Simulation summary

Within r²SCANh, CdZn7Ta8O28 (C2) is found to have a theoretical lowest direct bandgap of 4.71 eV, a theoretical band-gap energy (incl. SOC) of 4.70 eV, a ρ_calc of 7.08 g/cc and an energy relative to competing phases of 96 meV atom⁻¹.
BaSrTa2O7 (Immm, No. 71) was studied in DFT-HSE06, where its theoretical lowest direct bandgap equals 4.21 eV.
Within DFT-HSE06, HgCd4S5 (Cmc21) is found to have a theoretical lowest direct bandgap of 1.79 eV and a theoretical band-gap energy (incl. SOC) of 1.78 eV.
infinite-layer CaCuO2 was studied in r²SCAN+rVV10, where its theoretical lowest direct bandgap equals 1.02 eV.